Calculated properties

GaSc3N4 (Pmm2), Cd substituting for Ga, 1 in 4 by PBEsol (remark: doubtful: it includes the strain energy of another functional's geometry) => substitution energy E<sub>sub</sub> 2.06 eV
ordered CdSe<sub>0.5</sub>Te<sub>0.5</sub> (11-20) (P3m1, trigonal), 4.4 Å thick film by HSEsol => ionization energy 6.25 eV
ordered Ga<sub>0.5</sub>Al<sub>0.5</sub>N (P3m1, trigonal), neutral N vacancy defect (Vac<sub>N</sub>) (next to 3 Al and 1 Ga), 36-site supercell, all Δμ = 0 relative to the elemental phases by PBE => defect formation energy 5.18 eV
ScAl5N6 (P31m) by HSE06 => calculated energy gap 5.24 eV
boron arsenide (BAs), slab cut parallel to the (110) plane, around 14 Å in thickness by PBE => electron affinity χ 4.76 eV
antifluorite Li2Te (Fm-3m), (111) surface, 7.4 Å film by PBE+D3(BJ)+SOC => electron affinity χ 1.54 eV
ordered IrSi<sub>0.25</sub>Ge<sub>0.75</sub> (R3, rhombohedral), Ga on the Si site (Ga<sub>Si</sub>), 1/4 substitution by r2SCAN (remark: doubtful) => density of states N(E) averaged over approximately E<sub>F</sub> ± 0.4 eV 0.233 states/eV per atom
ThCoSi<sub>3</sub> (I4mm, tetragonal), Ga on the Si site (Ga<sub>Si</sub>) (5-fold site), 1/15 substitution by PBEsol => density of states N(E) averaged over approximately E<sub>F</sub> ± 0.4 eV 0.398 states/eV per atom